{"compound": "YInTe₂", "space_group": "R-3m", "system": "start: HSE06", "method": "GW (G₀W₀@HSE06)", "calculated band gap [eV]": 0.64}